First-principles data

Compound & Space group & System & Theory & Remark & Result \\
\hline
ZnCl2 in its bulk form & Pna21 & etch reaction ZnCl2(s) + 2 HCOOH(g) → Zn(HCOO)2(g) + 2 HCl(g) & RPBE//r2SCAN+rVV10 & only r2SCAN+rVV10 has a lab check's verdict & overall reaction energy per atom removed 1.49 eV \\
gas-phase DI process e⁻ + Sn(SiH3)4 → 2e⁻ + Sn(SiH3)3⁺ + SiH3 & - & - & r2SCAN-D4//ωB97X-D3(BJ) & not checked against measurements & thermochemical threshold energy at 0 K 9.43 eV \\